{"formula": "ordered AlSe0.75S0.25", "sg": "Cm", "xc": "rev-vdW-DF2", "ΔEf [eV atom⁻¹]": -0.80}
{"formula": "Nb3CN2", "sg": "P-3m1", "xc": "MACE-MPA-0 (machine-learned potential)", "ΔEf [eV atom⁻¹]": -0.80}
{"formula": "GaBNAs", "sg": "P-6m2", "xc": "PBE+D3(BJ)", "ΔEf [eV atom⁻¹]": 0.20}
{"formula": "BST50", "sg": "P4/mmm", "xc": "GGA-PBE", "ΔEf [eV atom⁻¹]": -3.12}